Calculated properties

With r²SCAN+rVV10, we obtain for a free-standing HfO2 slab (parent phase: polar orthorhombic Pca21, orientation: (010), cation layers: 7) (polar axis c, bare) (remark: not checked against measurements) a layer-averaged cation Bader charge (cation layer 1, numbered from the side with the higher vacuum level) of 2.57 e, a layer-averaged cation Bader charge (cation layer 2, numbered from the side with the higher vacuum level) of 2.65 e, a layer-averaged cation Bader charge (cation layer 3, numbered from the side with the higher vacuum level) of 2.66 e, a layer-averaged cation Bader charge (cation layer 4, numbered from the side with the higher vacuum level) of 2.66 e, a layer-averaged cation Bader charge (cation layer 5, numbered from the side with the higher vacuum level) of 2.66 e and a layer-averaged cation Bader charge (cation layer 6, numbered from the side with the higher vacuum level) of 2.64 e. Calculations on a free-standing (-111) film of 3 cation layers cut from monoclinic (P21/c) ZrO2 (bare) with r²SCAN+rVV10 (remark: not checked against measurements) yield a cation Bader charge averaged over cation layer 1 on both sides (layer 1 = outermost) of 2.64 e and a cation Bader charge averaged over cation layer 2 on both sides (layer 1 = outermost) of 2.68 e. With r²SCAN+rVV10, we obtain for a freestanding (001)-oriented tetragonal Hf0.5Zr0.5O2 (P42/nmc) thin film with a thickness of 6 cation layers (indexed on a 3.6 × 3.6 × 5.2 Å cell, Hf and Zr in alternate planes, with 1 HF taken up on each face per 26 Å² cell) (remark: not checked against measurements; the film left that phase as it relaxed, and what it became depends on the search) a cation Bader charge averaged over cation layer 1 on both sides (layer 1 = outermost) of 2.67 e, a cation Bader charge averaged over cation layer 2 on both sides (layer 1 = outermost) of 2.67 e and a cation Bader charge averaged over cation layer 3 on both sides (layer 1 = outermost) of 2.67 e.